DFT results

When the reaction B-O + H2 → B-H + H-O of one molecule with one B-O bond in BPSG with an atomic ratio B:P:Si = 3:2:14 (modeled as Si$_{28}$B$_6$P$_4$O$_{75}$) (attack on B in one BO3 unit, breaking a representative 1.35 Å bond to the O that bridges 1 B and 1 Si at 149°) is calculated with rev-vdW-DF2 on r²SCAN+rVV10 geometries (remark: not checked against measurements; the glass is a bond-switching model), the energy of the pre-reaction complex relative to the gas-phase molecule and the bare glass is -0.06 eV.
When the reaction Si-H + CH3OH → Si-OCH3 + H2 of one molecule with one Si-H bond in hydrogenated amorphous silicon nitride (SiN:H) with 20% H (modelled as Si44N62H26) (at one 1.47 Å bond picked as typical, with the attacked Si bonded to H at 1.47, N at 1.69, N at 1.70 and N at 1.71 Å, and the leaving H to 1 Si) is calculated with r²SCAN+rVV10 (remark: not checked against measurements; the glass is a bond-switching model), the energy of the pre-reaction complex relative to the gas-phase molecule and the bare glass is -0.93 eV.
When the reaction Zr-O + H2O → Zr-OH + H-O of one molecule with one Zr-O bond in ZrO$_2$ (amorphous) (one bond chosen as representative, 2.02 Å long, coordination 7 O at the attacked Zr and 3 Zr at the leaving O, angles to the bond at that O 107° and 145°) is calculated with PBE0-D3(BJ) on r²SCAN+rVV10 geometries (remark: not checked against measurements; a learned potential made the glass; other bonds change too; the search is unsure in glasses with a metal), the energy of the pre-reaction complex relative to the gas-phase molecule and the bare glass is 0.48 eV.
When the reaction Si-Si + H2O → Si-OH + H-Si of one molecule with one Si-Si bond in Si-rich a-SiN:H with 13 at.% H (Si$_{52}$N$_{56}$H$_{16}$ model) (single site chosen for a low-energy TS: bond length 2.26 Å, Si under attack bound to 3 N and 1 Si, departing Si bound to 3 N and 1 Si with angles of 96°, 109° and 122° to that bond) is calculated with r²SCAN+rVV10 (remark: not checked against measurements; the glass is a bond-switching model), the energy of the pre-reaction complex relative to the gas-phase molecule and the bare glass is -0.62 eV.
We ran rev-vdW-DF2 on r²SCAN+rVV10 geometries on the reaction Si-Si + H2O → Si-OH + H-Si of one molecule with one Si-Si bond in a-Si:H (10% H, H$_{12}$Si$_{108}$ cell) (one typical site, d(Si–Si) = 2.35 Å, attacked Si bound to 4 Si, leaving Si to 4 Si, ∠(attacked–leaving–neighbor) = 98°, 100°, 102°) (remark: not checked against measurements; a learned potential made the glass; some cells of the glass have a lower form) and found that its energy of the pre-reaction complex relative to the gas-phase molecule and the bare glass is 1.05 eV.
We ran rev-vdW-DF2 on r²SCAN+rVV10 geometries on the reaction Si-O + HBr → Si-Br + H-O of one molecule with one Si-O bond in low-k organosilicate glass (SiCOH) with a 2:3 CH3:Si ratio (Si$_{27}$C$_{18}$O$_{45}$H$_{54}$ supercell) (one representative site, d(Si–O) = 1.62 Å, ∠Si–O–Si = 150°, attacked Si bound to 3 O + 1 C, leaving O to 2 Si) (remark: not checked against measurements; the glass is a bond-switching model) and found that its energy of the pre-reaction complex relative to the gas-phase molecule and the bare glass is -0.20 eV.
We ran PBE0-D3(BJ) on r²SCAN+rVV10 geometries on the reaction Si-CH3 + CH3OH → Si-OCH3 + CH4 of one molecule with one Si-CH3 bond in amorphous SiCN:H dielectric whose H atomic fraction is 39% (represented by Si$_{36}$N$_{22}$C$_{28}$H$_{54}$) (local environment of one bond selected as typical: 1.87 Å long, 1 H and 3 C on the attacked Si, 3 H and 1 Si on the outgoing C, whose other bonds lie at 105°, 113° and 114° to it) (remark: not checked against measurements; the glass is a bond-switching model) and found that its energy of the pre-reaction complex relative to the gas-phase molecule and the bare glass is -0.66 eV.
We ran r²SCAN on r²SCAN+rVV10 geometries on the reaction Si-C + HF → Si-F + H-C of one molecule with one Si-C bond in amorphous hydrogenated silicon carbide (a-SiC:H) containing 42 at.% hydrogen (Si$_{40}$C$_{44}$H$_{60}$ model) (for cleavage of one typical Si–C bond of length 1.89 Å, Si center bound to 4 C, departing C bound to 2 H and 2 Si, angles at C of 105°, 107° and 115° to the bond) (remark: not checked against measurements; the glass is a bond-switching model) and found that its energy of the pre-reaction complex relative to the gas-phase molecule and the bare glass is -0.17 eV.
When the reaction Si-O + H2 → Si-H + H-O of one molecule with one Si-O bond in Si$_2$N$_2$O (amorphous) (one representative site, d(Si–O) = 1.65 Å, ∠Si–O–Si = 115°, attacked Si bound to 1 O + 3 N, leaving O to 2 Si) is calculated with r²SCAN+rVV10 (remark: not checked against measurements; a learned potential made the glass), the energy of the pre-reaction complex relative to the gas-phase molecule and the bare glass is 0.50 eV.
We ran rev-vdW-DF2 on r²SCAN+rVV10 geometries on the reaction Si-CH3 + H2 → Si-H + CH4 of one molecule with one Si-CH3 bond in OSG (SiCOH) with one methyl group per three Si atoms (modeled as Si$_{30}$C$_{10}$O$_{55}$H$_{30}$) (1.83 Å bond selected for a low-energy activated complex, first shell of 3 O and 1 C for the attacked Si, 3 H and 1 Si for the leaving C, Si–C–neighbor angles 107°, 112°, 113°) (remark: not checked against measurements; the glass is a bond-switching model) and found that its energy of the pre-reaction complex relative to the gas-phase molecule and the bare glass is -0.10 eV.
We ran r²SCAN on r²SCAN+rVV10 geometries on the reaction Si-F + NH3 → Si-NH2 + HF of one molecule with one Si-F bond in FSG (SiOF) with 7 at.% F (modeled as Si$_{36}$F$_8$O$_{68}$) (at one 1.58 Å bond picked for a low transition state, with the attacked Si bonded to F at 1.58, O at 1.60, O at 1.61 and O at 1.62 Å, and the leaving F to Si at 1.58 Å, the 2nd of 2 such) (remark: not checked against measurements; the glass is a bond-switching model) and found that its energy of the pre-reaction complex relative to the gas-phase molecule and the bare glass is -0.31 eV.
When the reaction Si-OH + H2 → Si-H + H2O of one molecule with one Si-OH bond in SiO$_2$ (amorphous, Si:OH = 6:1, model formula Si$_{36}$O$_{75}$H$_6$) (at one 1.62 Å bond in a linkage with Si–O–H angle 118°, chosen for a low saddle-point energy, nearest neighbours 4 O for the attacked Si and 1 H plus 1 Si for the leaving O) is calculated with r²SCAN+rVV10 (remark: not checked against measurements; the glass is a bond-switching model), the energy of the pre-reaction complex relative to the gas-phase molecule and the bare glass is 0.03 eV.
We ran PBE0-D3(BJ) on r²SCAN+rVV10 geometries on the reaction Ga-O + H2 → Ga-H + H-O of one molecule with one Ga-O bond in InGaZnO$_4$ (amorphous) (at one 2.13 Å bond picked for a low transition state, with the attacked Ga bonded to 5 O, and the leaving O to 2 Zn, 1 In and 1 Ga at angles of 93°, 121° and 129° to the bond) (remark: not checked against measurements; a learned potential made the glass; the search is unsure in glasses with a metal) and found that its energy of the pre-reaction complex relative to the gas-phase molecule and the bare glass is 0.51 eV.
When the reaction Si-O + NH3 → Si-NH2 + H-O of one molecule with one Si-O bond in non-crystalline SiOₓ of composition x = 1.75 (Si$_{40}$O$_{70}$ cell) (for one 1.63 Å Si–O bond selected for low product energy, attacked Si coordinated by 4 O, leaving O by 2 Si, Si–O–Si angle 139°) is calculated with PBE0-D3(BJ) on r²SCAN+rVV10 geometries (remark: not checked against measurements; the glass is a bond-switching model), the energy of the pre-reaction complex relative to the gas-phase molecule and the bare glass is -0.37 eV.
We ran r²SCAN+rVV10 on the reaction Si-O + H2 → Si-H + H-O of one molecule with one Si-O bond in H-free amorphous silicon oxycarbide with 9 at.% C (Si$_{42}$C$_{10}$O$_{64}$ model) (attack at the Si of one SiO4 unit, 1.63 Å bond taken as typical, leaving O shared by 2 Si with a bridging angle of 134°) (remark: not checked against measurements; the glass is a bond-switching model) and found that its energy of the pre-reaction complex relative to the gas-phase molecule and the bare glass is 0.06 eV.
We ran rev-vdW-DF2 on r²SCAN+rVV10 geometries on the reaction Si-O + H2O → Si-OH + H-O of one molecule with one Si-O bond in CaMgSi$_2$O$_6$ (amorphous) (attack at Si with 4 O nearest neighbors, breaking a typical 1.68 Å bond to O, which has 2 Si and 1 Ca neighbors and bond angles of 89° and 124° with that bond) (remark: not checked against measurements; a learned potential made the glass; other bonds change too; the search is unsure in glasses with a metal; includes a lasting rearrangement of the glass) and found that its energy of the pre-reaction complex relative to the gas-phase molecule and the bare glass is 0.56 eV.
We ran r²SCAN on r²SCAN+rVV10 geometries on the reaction Hf-O + H2O → Hf-OH + H-O of one molecule with one Hf-O bond in HfO$_2$ (amorphous) (one 1.92 Å bond screened for low saddle-point and product energies, nearest neighbours 7 O for the attacked Hf and 2 Hf for the leaving O, whose bond angle is 113°) (remark: not checked against measurements; a learned potential made the glass; other bonds change too; the search is unsure in glasses with a metal) and found that its energy of the pre-reaction complex relative to the gas-phase molecule and the bare glass is -1.03 eV.
When the reaction Si-O + H2O → Si-OH + H-O of one molecule with one Si-O bond in amorphous Al2SiO5 (at one 1.6 Å bond picked as typical, with the attacked Si bonded to 4 O, and the leaving O to 2 Si at an angle of 137° to the bond) is calculated with PBE0-D3(BJ) on r²SCAN+rVV10 geometries (remark: not checked against measurements; a learned potential made the glass; other bonds change too; the search is unsure in glasses with a metal), the energy of the pre-reaction complex relative to the gas-phase molecule and the bare glass is -0.60 eV.
We ran PBE0-D3(BJ) on r²SCAN+rVV10 geometries on the reaction P-O + NH3 → P-NH2 + H-O of one molecule with one P-O bond in phosphosilicate glass with one P to eight Si (modelled as Si32P4O74) (at one 1.58 Å bond picked for a low transition state, with the attacked P bonded to 4 O, and the leaving O to 2 P at an angle of 132° to the bond) (remark: not checked against measurements; the glass is a bond-switching model; other bonds change too) and found that its energy of the pre-reaction complex relative to the gas-phase molecule and the bare glass is -0.73 eV.
We ran r²SCAN+rVV10 on the reaction Al-O + NH3 → Al-NH2 + H-O of one molecule with one Al-O bond in HfAl$_2$O$_5$ (amorphous) (for cleavage of one 1.8 Å bond selected for a low transition-state energy, where the attacked Al has 4 O neighbors and the departing O has 3 Al neighbors, with angles of 120° and 131° to the bond at that O) (remark: not checked against measurements; a learned potential made the glass; other bonds change too; the search is unsure in glasses with a metal; includes a lasting rearrangement of the glass) and found that its energy of the pre-reaction complex relative to the gas-phase molecule and the bare glass is 0.25 eV.
When the reaction Si-C + H2 → Si-H + H-C of one molecule with one Si-C bond in a-SiBCN containing 8 at.% H (Si$_{28}$B$_{24}$N$_{54}$C$_8$H$_{10}$ cell) (scission of a representative 1.96 Å bond, with 3 N and 1 C around the attacked silicon and 1 B and 3 Si around the leaving carbon, whose other bonds lie 80°, 108° and 134° from it) is calculated with r²SCAN on r²SCAN+rVV10 geometries (remark: not checked against measurements; the glass is a bond-switching model; this glass's gap and easiest reactions may be those of defects), the energy of the pre-reaction complex relative to the gas-phase molecule and the bare glass is 2.67 eV.
We ran r²SCAN+rVV10 on the reaction As-Se + H2O → As-OH + H-Se of one molecule with one As-Se bond in As$_2$Se$_3$ (amorphous) (at one 2.4 Å bond picked as typical, with the attacked As bonded to 3 Se, and the leaving Se to 1 Se and 1 As at an angle of 97° to the bond) (remark: not checked against measurements; a learned potential made the glass) and found that its energy of the pre-reaction complex relative to the gas-phase molecule and the bare glass is -0.53 eV.
We ran r²SCAN+rVV10 on the reaction Ge-S + HF → Ge-F + H-S of one molecule with one Ge-S bond in GeS$_2$ (amorphous) (one site chosen for a low-lying TS, d(Ge–S) = 2.35 Å, ∠Ge–S–Ge = 83°, 2 S on the attacked Ge, 2 Ge on the leaving S) (remark: not checked against measurements; a learned potential made the glass) and found that its energy of the pre-reaction complex relative to the gas-phase molecule and the bare glass is -0.31 eV.
When the reaction Si-O + H2S → Si-SH + H-O of one molecule with one Si-O bond in amorphous SiO2 (at one 1.61 Å bond picked as typical, with the attacked Si bonded to 4 O, and the leaving O to 2 Si at an angle of 158° to the bond) is calculated with PBE0-D3(BJ) on r²SCAN+rVV10 geometries (remark: not checked against measurements; a learned potential made the glass), the energy of the pre-reaction complex relative to the gas-phase molecule and the bare glass is -0.40 eV.